DFT results

| Crystal | System | Method | Remark | Result |
|---|---|---|---|---|
| w-AlN with 8.33% Y on the cation sublattice, ordered as complete columns parallel to c | relaxed lattice, Al44Y4N48 simulation cell, single ferroelectric domain | HSE | the same calculation in r2SCAN+rVV10 missed its lab check | d33 piezoelectric coefficient 6.1 pm/V; d31 piezoelectric coefficient -2.6 pm/V; d15 piezoelectric coefficient -3.4 pm/V; effective piezoelectric coefficient d33,f of a clamped film along c 4.46 pm/V |
| polar o-ZrO2 with 3.12% of the cations replaced by Ce | cell and ions relaxed to zero stress, single Zr31CeO64 SQS cell, single-domain state, 1 along the long axis, 3 along P measured from the fluorite phase | HSE | not checked against measurements | d33 piezoelectric coefficient -1.7 pm/V; d31 piezoelectric coefficient -4.3 pm/V; d32 piezoelectric coefficient -2.5 pm/V; d15 piezoelectric coefficient -3.8 pm/V; d24 piezoelectric coefficient 7.3 pm/V; effective piezoelectric coefficient d33,f of a clamped film along c -3.69 pm/V |
| polar orthorhombic Hf0.5Zr0.5O2 (space group 29) with cation-site Yb at 18.8% and compensating O vacancies on 4.69% of the O sublattice | cell and ions relaxed to zero stress, single Hf13Zr13Yb6O61 SQS cell, single-domain state, 1 along the long axis, 3 along P measured from the fluorite phase | r²SCAN | not checked against measurements; the polar phase is strongly distorted | d33 piezoelectric coefficient -0.5 pm/V; d31 piezoelectric coefficient 0.7 pm/V; d32 piezoelectric coefficient -1.7 pm/V; d15 piezoelectric coefficient 3.1 pm/V; d24 piezoelectric coefficient 10.7 pm/V; effective piezoelectric coefficient d33,f of a clamped film along c -0.93 pm/V |
| polar orthorhombic ZrO2 (space group Pca2_1) with 3.12% of the cations replaced by Ge and 3.12% by Ti | cell and ions relaxed to zero stress, single Zr30GeTiO64 SQS cell, single-domain state, 1 along the long axis, 3 along P measured from the fluorite phase | GGA-PBEsol | not checked against measurements | d33 piezoelectric coefficient -2.8 pm/V; d31 piezoelectric coefficient -6.5 pm/V; d32 piezoelectric coefficient -3.5 pm/V; d15 piezoelectric coefficient -7.0 pm/V; d24 piezoelectric coefficient 12.0 pm/V; effective piezoelectric coefficient d33,f of a clamped film along c -5.49 pm/V |
| polar orthorhombic HfO2 (space group Pca2_1) with 12.5% of the cations replaced by La and 6.25% by W | cell and ions relaxed to zero stress, single Hf26La4W2O64 SQS cell, single-domain state, 1 along the long axis, 3 along P measured from the fluorite phase | GGA-PBEsol | not checked against measurements | d33 piezoelectric coefficient -3.2 pm/V; d31 piezoelectric coefficient -6.4 pm/V; d32 piezoelectric coefficient -0.2 pm/V; d15 piezoelectric coefficient -3.9 pm/V; d24 piezoelectric coefficient 6.9 pm/V; effective piezoelectric coefficient d33,f of a clamped film along c -5.13 pm/V |
| wurtzite AlN co-doped with Zn (25% of cation sites) and Hf (25% of cation sites) | 0 GPa, Al24Zn12Hf12N48 quasirandom supercell, single configuration, one polar domain | HSE | the same calculation in r2SCAN+rVV10 missed its lab check | d33 piezoelectric coefficient 26.1 pm/V; d31 piezoelectric coefficient -9.0 pm/V; d15 piezoelectric coefficient -2.9 pm/V; effective piezoelectric coefficient d33,f of a clamped film along c 14.50 pm/V |
| polar orthorhombic (Pca21) Hf0.5Zr0.5O2 with Lu on 6.25% of the cation sites and Ta on 6.25% of the cation sites | stress-free, one quasi-random Hf14Zr14Lu2Ta2O64 cell, single domain, axis 1 the long one and 3 along the polarization as counted from fluorite | DFT-LDA | not checked against measurements | d33 piezoelectric coefficient -2.9 pm/V; d31 piezoelectric coefficient -1.3 pm/V; d32 piezoelectric coefficient -2.1 pm/V; d15 piezoelectric coefficient -1.8 pm/V; d24 piezoelectric coefficient 8.4 pm/V; effective piezoelectric coefficient d33,f of a clamped film along c -4.15 pm/V |
| polar orthorhombic ZrO2 (space group Pca2_1) with 6.25% of the cations replaced by Sc and 6.25% by Nb | cell and ions relaxed to zero stress, single Zr28Sc2Nb2O64 SQS cell, single-domain state, 1 along the long axis, 3 along P measured from the fluorite phase | GGA-PBEsol | not checked against measurements | d33 piezoelectric coefficient -2.4 pm/V; d31 piezoelectric coefficient -3.2 pm/V; d32 piezoelectric coefficient -3.0 pm/V; d15 piezoelectric coefficient -3.7 pm/V; d24 piezoelectric coefficient 10.0 pm/V; effective piezoelectric coefficient d33,f of a clamped film along c -4.33 pm/V |
| polar orthorhombic Hf0.5Zr0.5O2 (space group Pca2_1) with 3.12% of the cations replaced by Ga and 3.12% by Ta | cell and ions relaxed to zero stress, single Hf15Zr15GaTaO64 SQS cell, single-domain state, 1 along the long axis, 3 along P measured from the fluorite phase | GGA-PBEsol | not checked against measurements | d33 piezoelectric coefficient -2.2 pm/V; d31 piezoelectric coefficient -3.8 pm/V; d32 piezoelectric coefficient -2.4 pm/V; d15 piezoelectric coefficient -3.6 pm/V; d24 piezoelectric coefficient 9.3 pm/V; effective piezoelectric coefficient d33,f of a clamped film along c -4.07 pm/V |
| polar orthorhombic HfO2 (space group Pca2_1) with 12.5% of the cations replaced by Y and 12.5% by Ta | cell and ions relaxed to zero stress, single Hf24Y4Ta4O64 SQS cell, single-domain state, 1 along the long axis, 3 along P measured from the fluorite phase | r²SCAN | not checked against measurements | d33 piezoelectric coefficient -2.0 pm/V; d31 piezoelectric coefficient -5.5 pm/V; d32 piezoelectric coefficient -1.6 pm/V; d15 piezoelectric coefficient -4.2 pm/V; d24 piezoelectric coefficient 7.6 pm/V; effective piezoelectric coefficient d33,f of a clamped film along c -3.85 pm/V |
| polar orthorhombic HfO2 (space group 29) with cation-site Cr at 12.5% and compensating O vacancies on 3.12% of the O sublattice | cell and ions relaxed to zero stress, single Hf28Cr4O62 SQS cell, single-domain state, 1 along the long axis, 3 along P measured from the fluorite phase | DFT-LDA | not checked against measurements | d33 piezoelectric coefficient -1.9 pm/V; d31 piezoelectric coefficient -0.8 pm/V; d32 piezoelectric coefficient -2.3 pm/V; d15 piezoelectric coefficient -1.6 pm/V; d24 piezoelectric coefficient 7.2 pm/V; effective piezoelectric coefficient d33,f of a clamped film along c -3.01 pm/V |
| polar orthorhombic HfO2 (space group 29) with cation-site Sb at 18.8% and compensating O vacancies on 4.69% of the O sublattice | cell and ions relaxed to zero stress, single Hf26Sb6O61 SQS cell, single-domain state, 1 along the long axis, 3 along P measured from the fluorite phase | r²SCAN+rVV10 | not checked against measurements | d33 piezoelectric coefficient -2.2 pm/V; d31 piezoelectric coefficient -6.3 pm/V; d32 piezoelectric coefficient -2.8 pm/V; d15 piezoelectric coefficient -11.1 pm/V; d24 piezoelectric coefficient 4.6 pm/V; effective piezoelectric coefficient d33,f of a clamped film along c -4.50 pm/V |
| Dy-substituted wurtzite GaN (33.3% cation-site substitution) | 0 GPa, Ga32Dy16N48 quasirandom supercell, single configuration, one polar domain | r²SCAN+rVV10 | this method missed its lab check | d33 piezoelectric coefficient 14.8 pm/V; d31 piezoelectric coefficient -6.6 pm/V; d15 piezoelectric coefficient -5.8 pm/V; effective piezoelectric coefficient d33,f of a clamped film along c 7.70 pm/V |
| Sc-substituted wurtzite AlN (8.33% cation-site substitution) | 0 GPa, Al44Sc4N48 quasirandom supercell, single configuration, one polar domain | DFT-LDA | - | d33 piezoelectric coefficient 8.8 pm/V; d31 piezoelectric coefficient -3.5 pm/V; d15 piezoelectric coefficient -3.1 pm/V; effective piezoelectric coefficient d33,f of a clamped film along c 6.04 pm/V |
| wurtzite BeO with Zn on 50% of the cation sites | stress-free, one quasi-random Be24Zn24O48 cell, single domain | GGA-PBEsol | not checked against measurements | d33 piezoelectric coefficient 5.9 pm/V; d31 piezoelectric coefficient -2.8 pm/V; d15 piezoelectric coefficient -4.4 pm/V; effective piezoelectric coefficient d33,f of a clamped film along c 3.75 pm/V |
| Y-substituted wurtzite Al0.75Sc0.25N (2.08% cation-site substitution) | 0 GPa, Al35Sc12YN48 quasirandom supercell, single configuration, one polar domain | HSE | the same calculation in r2SCAN+rVV10 missed its lab check | d33 piezoelectric coefficient 15.3 pm/V; d31 piezoelectric coefficient -5.7 pm/V; d15 piezoelectric coefficient -2.8 pm/V; effective piezoelectric coefficient d33,f of a clamped film along c 9.25 pm/V |